When hexagonal Li8SiO6 (P6_3cm, no. 185) is calculated with r2SCAN meta-GGA, the phonon free energy at 50 K is 86 meV/atom, the phonon free energy at 100 K is 85 meV/atom, the phonon free energy at 200 K is 81 meV/atom, the phonon free energy at 298 K is 71 meV/atom, the phonon free energy at 600 K is 9 meV/atom and the phonon free energy at 1000 K is -127 meV/atom.
We ran r2SCAN meta-GGA on InAl(BO3)2 (R-3) and found that its phonon free energy at 50 K is 106 meV/atom, its phonon free energy at 100 K is 106 meV/atom, its phonon free energy at 200 K is 101 meV/atom, its phonon free energy at 298 K is 91 meV/atom, its phonon free energy at 600 K is 32 meV/atom and its phonon free energy at 1000 K is -95 meV/atom.
We ran r2SCAN meta-GGA on hexagonal Ca2CuZn2As3 (P6_3/mmc, no. 194) and found that its phonon free energy at 50 K is 28 meV/atom, its phonon free energy at 100 K is 24 meV/atom, its phonon free energy at 200 K is 4 meV/atom, its phonon free energy at 298 K is -28 meV/atom, its phonon free energy at 600 K is -167 meV/atom and its phonon free energy at 1000 K is -411 meV/atom.
When cubic Ca4Ag3F12 (Im-3, no. 204) is calculated with r2SCAN meta-GGA, the phonon free energy at 50 K is 37 meV/atom, the phonon free energy at 100 K is 33 meV/atom, the phonon free energy at 200 K is 15 meV/atom, the phonon free energy at 298 K is -13 meV/atom, the phonon free energy at 600 K is -142 meV/atom and the phonon free energy at 1000 K is -370 meV/atom.
We ran r2SCAN+rVV10 on trigonal ThSnI6 (P-31c, no. 163) and found that its phonon free energy at 50 K is 10 meV/atom, its phonon free energy at 100 K is -2 meV/atom, its phonon free energy at 200 K is -42 meV/atom, its phonon free energy at 298 K is -94 meV/atom, its phonon free energy at 600 K is -299 meV/atom and its phonon free energy at 1000 K is -630 meV/atom.
We ran r2SCAN+rVV10 on hexagonal KSnAs (P6_3mc, no. 186) and found that its phonon free energy at 50 K is 22 meV/atom, its phonon free energy at 100 K is 15 meV/atom, its phonon free energy at 200 K is -11 meV/atom, its phonon free energy at 298 K is -49 meV/atom, its phonon free energy at 600 K is -209 meV/atom and its phonon free energy at 1000 K is -480 meV/atom.
We ran r2SCAN meta-GGA on rhombohedral Cs2LiAl3F12 (R-3m, no. 166) and found that its phonon free energy at 50 K is 59 meV/atom, its phonon free energy at 100 K is 56 meV/atom, its phonon free energy at 200 K is 44 meV/atom, its phonon free energy at 298 K is 24 meV/atom, its phonon free energy at 600 K is -75 meV/atom and its phonon free energy at 1000 K is -263 meV/atom.
We ran r2SCAN+rVV10 on orthorhombic TaOF3 (Cmcm, no. 63) and found that its phonon free energy at 50 K is 60 meV/atom, its phonon free energy at 100 K is 57 meV/atom, its phonon free energy at 200 K is 45 meV/atom, its phonon free energy at 298 K is 25 meV/atom, its phonon free energy at 600 K is -75 meV/atom and its phonon free energy at 1000 K is -263 meV/atom.
We ran r2SCAN+U on cubic Cs2MnF6 (Fm-3m, no. 225) and found that its phonon free energy at 50 K is 46 meV/atom, its phonon free energy at 100 K is 41 meV/atom, its phonon free energy at 200 K is 22 meV/atom, its phonon free energy at 298 K is -7 meV/atom, its phonon free energy at 600 K is -133 meV/atom and its phonon free energy at 1000 K is -357 meV/atom.
We ran r2SCAN meta-GGA on cubic Li3Bi (Fm-3m, no. 225) and found that its phonon free energy at 50 K is 39 meV/atom, its phonon free energy at 100 K is 35 meV/atom, its phonon free energy at 200 K is 18 meV/atom, its phonon free energy at 298 K is -10 meV/atom, its phonon free energy at 600 K is -135 meV/atom and its phonon free energy at 1000 K is -359 meV/atom.
We ran r2SCAN meta-GGA on monoclinic Eu5Ru2O12 (C2/m, no. 12) and found that its phonon free energy at 50 K is 58 meV/atom, its phonon free energy at 100 K is 56 meV/atom, its phonon free energy at 200 K is 46 meV/atom, its phonon free energy at 298 K is 28 meV/atom, its phonon free energy at 600 K is -66 meV/atom and its phonon free energy at 1000 K is -246 meV/atom.
When Sc4SeS5 (C2/m) is calculated with r2SCAN meta-GGA, the phonon free energy at 50 K is 39 meV/atom, the phonon free energy at 100 K is 37 meV/atom, the phonon free energy at 200 K is 23 meV/atom, the phonon free energy at 298 K is -2 meV/atom, the phonon free energy at 600 K is -118 meV/atom and the phonon free energy at 1000 K is -330 meV/atom.
We ran r2SCAN meta-GGA on rhombohedral CaMgSe2 (R-3m, no. 166) and found that its phonon free energy at 50 K is 29 meV/atom, its phonon free energy at 100 K is 25 meV/atom, its phonon free energy at 200 K is 6 meV/atom, its phonon free energy at 298 K is -24 meV/atom, its phonon free energy at 600 K is -159 meV/atom and its phonon free energy at 1000 K is -399 meV/atom.
When chalcopyrite-type CuPN2 is calculated with r2SCAN meta-GGA, the phonon free energy at 50 K is 92 meV/atom, the phonon free energy at 100 K is 90 meV/atom, the phonon free energy at 200 K is 83 meV/atom, the phonon free energy at 298 K is 69 meV/atom, the phonon free energy at 600 K is -3 meV/atom and the phonon free energy at 1000 K is -150 meV/atom.
When triclinic Na2MnP2O7 (P-1, no. 2) is calculated with r2SCAN+U, the phonon free energy at 50 K is 81 meV/atom, the phonon free energy at 100 K is 79 meV/atom, the phonon free energy at 200 K is 69 meV/atom, the phonon free energy at 298 K is 51 meV/atom, the phonon free energy at 600 K is -36 meV/atom and the phonon free energy at 1000 K is -203 meV/atom.
We ran r2SCAN+U on BaVO3 (P1) and found that its phonon free energy at 50 K is 59 meV/atom, its phonon free energy at 100 K is 57 meV/atom, its phonon free energy at 200 K is 46 meV/atom, its phonon free energy at 298 K is 28 meV/atom, its phonon free energy at 600 K is -67 meV/atom and its phonon free energy at 1000 K is -249 meV/atom.
When orthorhombic CsCoScSe3 (Cmcm, no. 63) is calculated with r2SCAN+rVV10, the phonon free energy at 50 K is 25 meV/atom, the phonon free energy at 100 K is 20 meV/atom, the phonon free energy at 200 K is -4 meV/atom, the phonon free energy at 298 K is -40 meV/atom, the phonon free energy at 600 K is -191 meV/atom and the phonon free energy at 1000 K is -451 meV/atom.
When monoclinic AgVOF4 (P2_1/c, no. 14) is calculated with r2SCAN meta-GGA, the phonon free energy at 50 K is 55 meV/atom, the phonon free energy at 100 K is 51 meV/atom, the phonon free energy at 200 K is 35 meV/atom, the phonon free energy at 298 K is 11 meV/atom, the phonon free energy at 600 K is -102 meV/atom and the phonon free energy at 1000 K is -307 meV/atom.
We ran r2SCAN meta-GGA on beta-KBH4 and found that its phonon free energy at 50 K is 180 meV/atom, its phonon free energy at 100 K is 178 meV/atom, its phonon free energy at 200 K is 171 meV/atom, its phonon free energy at 298 K is 158 meV/atom, its phonon free energy at 600 K is 97 meV/atom and its phonon free energy at 1000 K is -24 meV/atom.
We ran r2SCAN meta-GGA on monoclinic Gd2O3 (C2/m) and found that its phonon free energy at 50 K is 52 meV/atom, its phonon free energy at 100 K is 50 meV/atom, its phonon free energy at 200 K is 37 meV/atom, its phonon free energy at 298 K is 16 meV/atom, its phonon free energy at 600 K is -88 meV/atom and its phonon free energy at 1000 K is -283 meV/atom.
When monoclinic MnGaF5 (C2/c, no. 15) is calculated with r2SCAN+U, the phonon free energy at 50 K is 51 meV/atom, the phonon free energy at 100 K is 48 meV/atom, the phonon free energy at 200 K is 35 meV/atom, the phonon free energy at 298 K is 13 meV/atom, the phonon free energy at 600 K is -93 meV/atom and the phonon free energy at 1000 K is -290 meV/atom.
We ran r2SCAN+U on rhombohedral TiVF6 (R-3, no. 148) and found that its phonon free energy at 50 K is 55 meV/atom, its phonon free energy at 100 K is 54 meV/atom, its phonon free energy at 200 K is 43 meV/atom, its phonon free energy at 298 K is 23 meV/atom, its phonon free energy at 600 K is -74 meV/atom and its phonon free energy at 1000 K is -260 meV/atom.
When orthorhombic LiH2F3 (Pnma, no. 62) is calculated with r2SCAN+rVV10, the phonon free energy at 50 K is 130 meV/atom, the phonon free energy at 100 K is 129 meV/atom, the phonon free energy at 200 K is 121 meV/atom, the phonon free energy at 298 K is 107 meV/atom, the phonon free energy at 600 K is 37 meV/atom and the phonon free energy at 1000 K is -104 meV/atom.
We ran r2SCAN+rVV10 on cubic Sr3P2 (Ia-3, no. 206) and found that its phonon free energy at 50 K is 27 meV/atom, its phonon free energy at 100 K is 22 meV/atom, its phonon free energy at 200 K is 0.0 meV/atom, its phonon free energy at 298 K is -33 meV/atom, its phonon free energy at 600 K is -177 meV/atom and its phonon free energy at 1000 K is -428 meV/atom.
We ran r2SCAN meta-GGA on trigonal MgIrF6 (P312, no. 149) and found that its phonon free energy at 50 K is 56 meV/atom, its phonon free energy at 100 K is 54 meV/atom, its phonon free energy at 200 K is 43 meV/atom, its phonon free energy at 298 K is 24 meV/atom, its phonon free energy at 600 K is -72 meV/atom and its phonon free energy at 1000 K is -257 meV/atom.
We ran r2SCAN meta-GGA on monoclinic AgSnO(PO4) (C2/c, no. 15) and found that its phonon free energy at 50 K is 78 meV/atom, its phonon free energy at 100 K is 76 meV/atom, its phonon free energy at 200 K is 65 meV/atom, its phonon free energy at 298 K is 47 meV/atom, its phonon free energy at 600 K is -41 meV/atom and its phonon free energy at 1000 K is -211 meV/atom.
We ran r2SCAN meta-GGA on tetragonal HfNbO4 (I4_1md, no. 109) and found that its phonon free energy at 50 K is 61 meV/atom, its phonon free energy at 100 K is 60 meV/atom, its phonon free energy at 200 K is 49 meV/atom, its phonon free energy at 298 K is 31 meV/atom, its phonon free energy at 600 K is -61 meV/atom and its phonon free energy at 1000 K is -239 meV/atom.
When orthorhombic AgScZrS4 (Imma, no. 74) is calculated with r2SCAN meta-GGA, the phonon free energy at 50 K is 37 meV/atom, the phonon free energy at 100 K is 34 meV/atom, the phonon free energy at 200 K is 17 meV/atom, the phonon free energy at 298 K is -10 meV/atom, the phonon free energy at 600 K is -135 meV/atom and the phonon free energy at 1000 K is -358 meV/atom.
We ran r2SCAN meta-GGA on Zn3Al2SeS5 (R3) and found that its phonon free energy at 50 K is 43 meV/atom, its phonon free energy at 100 K is 40 meV/atom, its phonon free energy at 200 K is 25 meV/atom, its phonon free energy at 298 K is 1 meV/atom, its phonon free energy at 600 K is -115 meV/atom and its phonon free energy at 1000 K is -326 meV/atom.
When monoclinic Ag2HgSiTe3Se (Cm, no. 8) is calculated with r2SCAN+rVV10, the phonon free energy at 50 K is 21 meV/atom, the phonon free energy at 100 K is 12 meV/atom, the phonon free energy at 200 K is -20 meV/atom, the phonon free energy at 298 K is -62 meV/atom, the phonon free energy at 600 K is -237 meV/atom and the phonon free energy at 1000 K is -528 meV/atom.
We ran r2SCAN+U on hexagonal Mn3FeO8 (P6_3mc, no. 186) and found that its phonon free energy at 50 K is 79 meV/atom, its phonon free energy at 100 K is 79 meV/atom, its phonon free energy at 200 K is 74 meV/atom, its phonon free energy at 298 K is 63 meV/atom, its phonon free energy at 600 K is -5 meV/atom and its phonon free energy at 1000 K is -148 meV/atom.
When orthorhombic CsLa2CuSe4 (Cmcm, no. 63) is calculated with r2SCAN+rVV10, the phonon free energy at 50 K is 20 meV/atom, the phonon free energy at 100 K is 14 meV/atom, the phonon free energy at 200 K is -13 meV/atom, the phonon free energy at 298 K is -52 meV/atom, the phonon free energy at 600 K is -215 meV/atom and the phonon free energy at 1000 K is -491 meV/atom.